Calculated properties

Crystal; Space group; System; Theory; Remark; Result
Na3AlAs2; Ibam, #72; neutral aluminum vacancy defect, supercell size: 48 atoms; DFT-HSE06; -; "mean radial shift ⟨Δr⟩ of the defect's first neighbours (negative if inward) 0.024 Å; displacement d_max of the most displaced host atom 0.192 Å"
K3TaNb2O9; Pm, #6; neutral niobium vacancy defect (site 1 of 2), 30-atom supercell, elemental reference states; MACE-MPA-0 (machine-learned potential); -; E_f 15.36 eV
NaAuGe; Imm2, #44; neutral sodium vacancy defect (site 2 of 2), supercell size: 24 atoms; DFT-HSE06; -; density of states within about 0.4 eV of the Fermi energy 0.287 states/eV per atom
Ba2WO5; Pnma, #62; molybdenum-on-tungsten substitution, substitution level 1/4; r2SCAN+D3(BJ)-ATM; -; substitution energy E_sub 1.06 eV
Mg4Ga2N; I41/amd; neutral N interstitial, 28-atom cell; DFT-HSE06; -; density of states within about 0.4 eV of the Fermi energy 0.166 states/eV per atom
GdScO3; Pnma; -; DFT-PBEsol; -; net magnetization 1.40 μB/atom
MgHf3N; R-3m, #166; -; DFT-r2SCAN; -; density of states within about 0.4 eV of the Fermi energy 0.505 states/eV per atom
Zr3AuC; Cmcm, #63; neutral hydrogen interstitial, supercell size: 30 atoms; HISS; -; density of states within about 0.4 eV of the Fermi energy 0.408 states/eV per atom
MgHfCuZn; F-43m, #216; -; DFT-PBEsol; -; "density of states within about 0.2 eV of the Fermi energy 0.399 states/eV per atom; avg. Fermi velocity vF 6.274 10⁵ m/s; arithmetic mean of the Voigt and Reuss shear moduli 54.95 GPa; Young's modulus (Voigt–Reuss–Hill average) 140.5 GPa; elastic stiffness constant C11 149.5 GPa; elastic stiffness constant C12 84.03 GPa"
Ga2PSb; Pmc21, #26; -; DFT-HSE06; -; "arithmetic mean of the Voigt and Reuss shear moduli 43.91 GPa; Young's modulus (Voigt–Reuss–Hill average) 108.1 GPa; Hill-averaged Poisson ratio 0.231; hardness (Vickers, empirical estimate) 6.631 GPa; polycrystalline longitudinal elastic wave velocity vl 5.008 km/s; polycrystalline transverse sound velocity 2.964 km/s"
Au2Zn2Al; -; (010)-oriented film, around 14 Å in thickness, indices relative to the ordered structure's axes, outermost Au exchanged for Cu; DFT-PBEsol; doubtful: the cells may differ in a second way, such as a distortion that only some of them made, so their differences needn't come from the stated change; "average nearest-neighbor distance ⟨dNN⟩ 2.558 Å; geometric thickness (center to center of the outermost atoms) 11.63 Å; dNN between a substituted site and the rest of the film 2.455 Å"
Ga7AsSb6; Imm2, #44; tin-on-antimony substitution (site 3 of 3), substitution level 1/12; DFT-HSE06; -; computed occupied-unoccupied gap 0.000 eV